First-principles data

aminated monoclinic HfO₂(001) surface with 3.8 NH₂ and 3.8 OH groups per nm² (all in bridging sites), reaction O-H* + Ru(EtCp)2 → O-Ru(EtCp)* + EtCpH (Ru(EtCp)2 = bis(ethylcyclopentadienyl)ruthenium), in-plane cell area 1.06 nm², pressure of the gas 10 Pa
functional: transition-state theory on rev-vdW-DF2//r2SCAN+rVV10
remark: not checked against measurements; the slab has a lower form
Arrhenius activation energy of desorption of the gaseous product (250 °C): 0.67 eV
log10 of the rate constant of desorption of the gaseous product in s⁻¹ (250 °C): 12.1

bare Cu(111) slab, bis(cyclopentadienyl)dimethylhafnium adsorbed on a full inhibitor layer of aniline (bound by aniline → C6H6N* + ½ H2; 5.4 per nm²), less one molecule per cell,, simulation cell cross-section 1.48 nm²
functional: r2SCAN+rVV10
remark: not checked against measurements
molecular adsorption energy (negative if bound): -0.56 eV

bare W(110) slab, reaction HfCl4 → HfCl3* + Cl* at a full inhibitor layer of benzoic acid (bound by PhCOOH → C7H5O2* + ½ H2; 2.0 per nm²), less one molecule per cell,, in-plane cell area 1.48 nm², pressure of the gas 10 Pa
functional: transition-state theory on optB88-vdW//r2SCAN+rVV10
remark: not checked against measurements; with estimated vibrations
log10 of the rate constant of the reaction from the adsorbed state in s⁻¹ (250 °C): 8.6

bare Ru(0001) slab, reaction Ru(EtCp)2 → C14H17Ru* + H* (by C-H scission; Ru(EtCp)2 = bis(ethylcyclopentadienyl)ruthenium) at a full inhibitor layer of imidazole (bound by imidazole → C3H3N2* + ½ H2; 4.4 per nm²), in-plane cell area 1.57 nm², pressure of the gas 10 Pa
functional: transition-state theory on optB88-vdW//r2SCAN+rVV10
remark: not checked against measurements; the inhibitors move aside, over an unknown barrier; the top may be a constrained point on the way into the layer; with estimated vibrations
Arrhenius activation energy of the reaction from the adsorbed state (250 °C): 1.70 eV
log10 of the rate constant of the reaction from the adsorbed state in s⁻¹ (250 °C): -3.6
log10 of the reverse rate constant in s⁻¹ (250 °C): 9.3
log10 of the reaction probability per collision (250 °C): -13.7